Computed values

Formula; Case; Functional; Remark; Result
low-density amorphous InGaZnO4 (4.75 g/cm³); "O atom (bonded to 1 In, 1 Ga and 1 Zn; 3.59 Å from the defect) at an O vacancy holding one H (charge -1; as H on metal; the missing O was bonded to 3 In; nearest metals In at 2.0 Å, In at 2.6 Å, In at 2.9 Å, Zn at 3.1 Å and In at 3.6 Å)"; HSE06 on r2SCAN geometries; "such values missed their lab check; a learned potential made the glass; metals trap two of the electrons, and in HSE06 such forms are almost never as stable as charge +1; the sign means little, as η is near 1"; quadrupole coupling C_Q of ¹⁷O 5.77 MHz
Ga2O3 in the amorphous phase; "O atom (bonded to 3 Ga; 2.75 Å from the defect) at an O vacancy (charge 0; the missing O was bonded to 4 Ga; nearest metals Ga at 1.5 Å, Ga at 1.8 Å, Ga at 2.3 Å, Ga at 2.3 Å and Ga at 3.4 Å)"; HSE06 on r2SCAN geometries; "such values missed their lab check; a learned potential made the glass"; quadrupole coupling C_Q of ¹⁷O 4.37 MHz
amorphous ternary oxide containing indium and zinc in a mole ratio of 2 to 1; "O atom (bonded to 2 In and 2 Zn; 3.43 Å from the defect) at an O vacancy holding two H (charge +2; as one H on metal and a hydroxyl; the missing O was bonded to 2 In and 2 Zn; nearest metals In at 2.0 Å, Zn at 2.1 Å, In at 2.7 Å, Zn at 3.3 Å and Zn at 3.4 Å)"; r2SCAN meta-GGA; "such values missed their lab check; a learned potential made the glass"; "quadrupole coupling C_Q of ¹⁷O 2.86 MHz; field-gradient asymmetry η 0.83"
a-In–Ga–Zn–O with cation ratio In:Ga:Zn = 5:1:3; "O atom (bonded to 1 In and 2 Ga; 1.65 Å from the defect) at interstitial H (charge -1; as a hydroxyl; nearest metals Ga at 2.4 Å, In at 2.4 Å, In at 2.7 Å, Ga at 2.9 Å and In at 2.9 Å)"; r2SCAN meta-GGA; "such values missed their lab check; a learned potential made the glass; the structure isn't a minimum in HSE06; metals trap two of the electrons, and in HSE06 such forms are almost never as stable as charge +1; includes a lasting rearrangement of the glass"; "quadrupole coupling C_Q of ¹⁷O 4.92 MHz; field-gradient asymmetry η 0.48"
amorphous ternary oxide containing indium and gallium in a mole ratio of 2 to 1; O atom (bonded to 3 In at 2.02 to 2.39 Å), pristine, quenched model 1; r2SCAN meta-GGA; "such values missed their lab check; a learned potential made the glass"; "quadrupole coupling C_Q of ¹⁷O 5.52 MHz; field-gradient asymmetry η 0.81"
amorphous In-Ga-Zn oxide (In:Ga:Zn = 1:3:6); "O atom (bonded to 1 In, 1 Ga and 1 Zn; 2.82 Å from the defect) at an O vacancy holding one H (charge -1; as H on metal; the missing O was bonded to 1 In, 1 Ga and 1 Zn; nearest metals Ga at 2.1 Å, Zn at 2.3 Å, Zn at 3.1 Å, In at 3.4 Å and Zn at 3.5 Å)"; LAK on r2SCAN geometries; "such values missed their lab check; a learned potential made the glass; it may ionize in a larger cell; metals trap two of the electrons, and in HSE06 such forms are almost never as stable as charge +1"; quadrupole coupling C_Q of ¹⁷O 3.97 MHz
a-In–Ga–Zn–O with cation ratio In:Ga:Zn = 3:1:2; "O atom (bonded to 1 Ga and 3 Zn; 2.80 Å from the defect) at interstitial H (charge -1; as H on metal; nearest metals Zn at 1.7 Å, In at 2.0 Å, Ga at 2.9 Å, Zn at 2.9 Å and Zn at 3.2 Å)"; HSE06 on r2SCAN geometries; "such values missed their lab check; a learned potential made the glass; usually not the lowest form at this charge"; quadrupole coupling C_Q of ¹⁷O -2.68 MHz
a-In–Ga–Zn–O with cation ratio In:Ga:Zn = 1:1:2; "O atom (bonded to 1 Ga and 2 Zn; to 2 Ga and 1 Zn without the defect; 3.24 Å from the defect) at an O vacancy (charge +2; the missing O was bonded to 1 In, 1 Ga and 2 Zn; nearest metals Zn at 2.4 Å, In at 2.5 Å, Zn at 2.7 Å, Zn at 2.9 Å and Ga at 3.0 Å)"; HSE06 on r2SCAN geometries; "such values missed their lab check; a learned potential made the glass; includes a lasting rearrangement of the glass"; quadrupole coupling C_Q of ¹⁷O 5.04 MHz
a-In–Ga–Zn–O with cation ratio In:Ga:Zn = 2:2:1; "O atom (bonded to 1 In, 2 Ga and 1 Zn; to 1 In and 2 Ga without the defect; 3.47 Å from the defect) at interstitial H (charge +1; as a hydroxyl; nearest metals Ga at 2.4 Å, In at 2.5 Å, Ga at 2.5 Å, Zn at 2.6 Å and Ga at 2.9 Å)"; HSE06 on r2SCAN geometries; "such values missed their lab check; a learned potential made the glass"; quadrupole coupling C_Q of ¹⁷O -3.97 MHz
a-In–Ga–Zn–O with cation ratio In:Ga:Zn = 1:2:1; O atom (bonded to 1 In and 3 Ga at 1.85 to 2.61 Å), pristine, quenched model 1; r2SCAN meta-GGA; "such values missed their lab check; a learned potential made the glass"; "quadrupole coupling C_Q of ¹⁷O 4.39 MHz; field-gradient asymmetry η 0.20"
a-In–Ga–Zn–O with cation ratio In:Ga:Zn = 4:2:3; O atom (bonded to 2 In, 1 Ga and 1 Zn at 1.94 to 2.20 Å), pristine, quenched model 4; r2SCAN with semicore states; "such values missed their lab check; a learned potential made the glass"; quadrupole coupling C_Q of ¹⁷O 1.51 MHz
amorphous ternary oxide containing indium and gallium in a mole ratio of 1 to 2; "O atom (bonded to 2 In and 1 Ga; 2.50 Å from the defect) at interstitial H (charge -1; as H on metal; nearest metals In at 1.8 Å, Ga at 1.9 Å, Ga at 3.2 Å, In at 3.3 Å and Ga at 3.7 Å)"; r2SCAN meta-GGA; "such values missed their lab check; a learned potential made the glass; usually not the lowest form at this charge"; "quadrupole coupling C_Q of ¹⁷O 6.11 MHz; field-gradient asymmetry η 0.30"
amorphous In-Ga-Zn oxide (In:Ga:Zn = 3:1:1); O atom (bonded to 3 In at 2.11 to 2.17 Å), defect-free, quenched sample 1; HSE06 on r2SCAN geometries; "such values missed their lab check; a learned potential made the glass"; quadrupole coupling C_Q of ¹⁷O 3.97 MHz
amorphous Ga-Zn oxide (Ga:Zn = 5:1); O atom (bonded to 3 Ga at 1.84 to 1.89 Å), defect-free, quenched sample 1; r2SCAN meta-GGA; "such values missed their lab check; a learned potential made the glass"; "quadrupole coupling C_Q of ¹⁷O 5.06 MHz; field-gradient asymmetry η 0.68"
a-In–Ga–Zn–O with cation ratio In:Ga:Zn = 5:1:6; O atom (bonded to 1 In and 3 Zn at 1.93 to 2.21 Å), pristine, quenched model 4; LAK on r2SCAN geometries; "such values missed their lab check; a learned potential made the glass"; quadrupole coupling C_Q of ¹⁷O 3.00 MHz
a-In–Ga–Zn–O with cation ratio In:Ga:Zn = 4:1:1; "O atom (bonded to 1 In and 2 Ga; 3.57 Å from the defect) at an O vacancy holding one H (charge -1; as H on metal; the missing O was bonded to 3 In and 1 Ga; nearest metals In at 2.2 Å, In at 2.2 Å, Ga at 2.6 Å, In at 2.9 Å and In at 3.0 Å)"; LAK on r2SCAN geometries; "such values missed their lab check; a learned potential made the glass; metals trap two of the electrons, and in HSE06 such forms are almost never as stable as charge +1; includes a lasting rearrangement of the glass"; quadrupole coupling C_Q of ¹⁷O 4.90 MHz